Computed values

compound, symmetry, case, functional, remark, result
Sn4S6SeTe, P3m1, on the lattice of Zr4S6SeTe, r²SCAN+rVV10, -, mean distance to the nearest neighbour 2.622 Å; mean distance from the Sn site to its first shell of neighbours 2.603 Å
TiZnH6, Fm-3m, -, vdW-DF, -, volume 12 Å³ per atom
Sn2Te3, R-3m, -, rVV10, -, lattice constant a 4.354 Å; lattice constant c 61.66 Å; density 6.105 g/cm³; mean distance to the nearest neighbour 3.042 Å; shortest distance from Sn to its first shell of neighbours 2.995 Å; longest distance from Sn to its first shell of neighbours 3.425 Å
Bi3In4Sb, I4mm, -, HISS, doubtful: it relaxed to a cell whose proportions differ from the given one's by over 8%, calculated band gap 0.0 eV
C4H5F2NO2, P21/c, under 1.5 GPa, r2SCAN, doubtful, hole mass (harmonic mean over directions) 7.305 m_e
Mn4W, I4/m, -, r2SCAN, -, spin polarisation near the Fermi level 31.22 %; largest spin moment on one atom 1.661 μB
MnKFrF5, Pmmm, "+1.8% shear, axes [001] and [100]", HSE06, doubtful, hole mass (harmonic mean over directions) 2.602 m_e
Mg4SnO5, I4/mmm, -, MACE-MPA-0 (machine-learned potential), -, shear modulus (Hill average) 31.05 GPa; Young's modulus (Hill average) 84.42 GPa; elastic constant C11 223.7 GPa; elastic constant C12 66.21 GPa; elastic constant C13 85.30 GPa; elastic constant C33 88.18 GPa
Pb3Ti5, Cmmm, -, optB88-vdW, -, density of states within about 0.2 eV of the Fermi level 1.155 states/eV per atom
Lu2CCl2, R-3m, +1% [1-100] uniaxial strain, rev-vdW-DF2, -, "energy relative to the unstrained cell 0.837 meV/atom; uniaxial stress, positive in tension 1.434 GPa"
CuCoLa2Mg, P4/mmm, -, MACE-MPA-0 (machine-learned potential), -, formation energy 0.0 eV per atom
FeHfSr2O6, Fm-3m, -, CHGNet 0.3.0 (machine-learned potential), without LO-TO splitting, highest zone-center phonon 668 cm⁻¹